DFT results

[rev-vdW-DF2] PtS₃Se₃Sn₂ (P3m1, #156), +1% uniaxial strain along [1-100], other dimensions held: ΔE vs. the undeformed cell = 0.848 meV atom⁻¹, σ_uniaxial (tensile > 0) = 1.258 GPa
[PET-OMat-S (machine-learned potential)] BaCaIn₂Rh₄ (P2/m, #10), +3.6% biaxial strain in the (001) plane: ΔE vs. the undeformed cell = 18.10 meV atom⁻¹, mean biaxial stress (tension positive) = 3.207 GPa
[PBEsol] Al₂BaBi₂O₇ (R32, #155), -3% uniaxial strain along [0001], other dimensions held: ΔE vs. the undeformed cell = 4.689 meV atom⁻¹, σ_uniaxial (tensile > 0) = -2.558 GPa
[MACE-MPA-0 (machine-learned potential)] RhRu (P-3m1, #164), +3% uniaxial strain along [11-20]: ΔE vs. the undeformed cell = 16.68 meV atom⁻¹, σ_uniaxial (tensile > 0) = 12.02 GPa
[MS0] BrF₃PdTl₂ (Amm2, #38), +4.5% shear strain between [001] and [100]: ΔE vs. the undeformed cell = 0.760 meV atom⁻¹, τ_shear = 0.235 GPa
[PBEsol] O₈V₂Zn₃ (R-3m, #166), +2% biaxial strain in the (0001) plane, other dimensions held: ΔE vs. the undeformed cell = 6.434 meV atom⁻¹, mean biaxial stress (tension positive) = 5.251 GPa
[HISS] C₂Ge₁₃Si (Cm, #8), -3% uniaxial strain along [001], other dimensions held: ΔE vs. the undeformed cell = 10.54 meV atom⁻¹, σ_uniaxial (tensile > 0) = -6.177 GPa
[HISS] Co₃MoW₂ (Pmm2, #25), -2.4% biaxial strain in the (010) plane: ΔE vs. the undeformed cell = 17.59 meV atom⁻¹, mean biaxial stress (tension positive) = -9.296 GPa
[GFN1-xTB (tight binding)] Bi₄Se₃Te₃ (R3m, #160), +2.4% uniaxial strain along [11-20], other dimensions held: ΔE vs. the undeformed cell = 2.581 meV atom⁻¹, σ_uniaxial (tensile > 0) = 1.581 GPa
[rVV10] Ge₂H₆O₂S (Cmcm, #63), -2.25% uniaxial strain along [010], other dimensions held: ΔE vs. the undeformed cell = 0.558 meV atom⁻¹, σ_uniaxial (tensile > 0) = -0.614 GPa
[PBEsol] Al₃As₈Ga₃In₂ (P3m1, #156), -2.4% biaxial strain in the (10-10) plane: ΔE vs. the undeformed cell = 12.28 meV atom⁻¹, mean biaxial stress (tension positive) = -3.394 GPa
[SevenNet-0 (machine-learned potential)] YCo5 (P6/mmm), +1% uniaxial strain along [11-20]: ΔE vs. the undeformed cell = 0.466 meV atom⁻¹, σ_uniaxial (tensile > 0) = 1.071 GPa
[PET-MAD-S 1.6+D3(BJ) (machine-learned potential)] O₄Ru (C2/c, #15), +2% biaxial strain in the (001) plane: ΔE vs. the undeformed cell = 0.849 meV atom⁻¹, mean biaxial stress (tension positive) = 0.372 GPa
[r2SCAN] InRu₄Zr₅ (P4/mmm, #123), -1.2% uniaxial strain along [100]: ΔE vs. the undeformed cell = 2.316 meV atom⁻¹, σ_uniaxial (tensile > 0) = -3.102 GPa
[PET-MAD-S 1.6 (machine-learned potential)] HgS₄SnZn₂ (I-42m, #121), -2% biaxial strain in the (001) plane: ΔE vs. the undeformed cell = 2.795 meV atom⁻¹, mean biaxial stress (tension positive) = -0.946 GPa
[SevenNet-l3i5 (machine-learned potential)] Ru3RhCo6 (P3m1), +4.5% uniaxial strain along [1-100], other dimensions held: ΔE vs. the undeformed cell = 23.73 meV atom⁻¹, σ_uniaxial (tensile > 0) = 12.79 GPa
[optB88-vdW] F₃In (R-3c, #167), -0.75% biaxial strain in the (0001) plane: ΔE vs. the undeformed cell = 0.225 meV atom⁻¹, mean biaxial stress (tension positive) = -0.410 GPa
[PET-OMAD-S (machine-learned potential)] AuPd (R-3m, #166), +1.5% biaxial strain in the (11-20) plane: ΔE vs. the undeformed cell = 5.021 meV atom⁻¹, mean biaxial stress (tension positive) = 3.401 GPa
[SevenNet-0 (machine-learned potential)] Ba₂S₆SnTi (P4mm, #99), -2.4% biaxial strain in the (001) plane: ΔE vs. the undeformed cell = 8.419 meV atom⁻¹, mean biaxial stress (tension positive) = -2.134 GPa
[PET-OMat-S (machine-learned potential)] Ca₃N₈NaTa₄ (R-3m, #166), +1.5% uniaxial strain along [11-20], other dimensions held: ΔE vs. the undeformed cell = 3.174 meV atom⁻¹, σ_uniaxial (tensile > 0) = 5.517 GPa
[PET-MAD-S 1.6 (machine-learned potential)] Ni₂ScSi₃ (I4/mmm, #139), +1% uniaxial strain along [100]: ΔE vs. the undeformed cell = 0.778 meV atom⁻¹, σ_uniaxial (tensile > 0) = 1.790 GPa
[PET-OMAD-S+D3(BJ) (machine-learned potential)] Hf₂S₅Se₃Zr₂ (Pm, #6), +3% shear strain between [100] and [010]: ΔE vs. the undeformed cell = 2.968 meV atom⁻¹, τ_shear = 1.512 GPa
[MACE-MPA-0 (machine-learned potential)] L12 Fe₃Ga, +1.5% uniaxial strain along [111]: ΔE vs. the undeformed cell = 1.957 meV atom⁻¹, σ_uniaxial (tensile > 0) = 3.395 GPa
[r2SCAN+D3(BJ)] C₇H₃ClN₂O₂ (P-1, #2), +1.6% uniaxial strain along [010]: ΔE vs. the undeformed cell = 0.024 meV atom⁻¹, σ_uniaxial (tensile > 0) = 0.042 GPa